[r²SCAN] ordered Si0.5Ge0.25Sn0.25 (space group Pmm2, no. 25), +4.5% biaxial strain in the (001) plane, other dimensions held: lowest optical phonon at the zone centre (negative if imaginary) = 91.89 cm⁻¹
[GGA-PBEsol] Ir3CuAl3 (space group R3m), -3.6% biaxial strain in the (10-10) plane: density of states within about 0.2 eV of the Fermi level = 0.580 states/eV per atom, energy relative to the unstrained cell = 50.73 meV/atom, mean in-plane stress, positive in tension = -17.31 GPa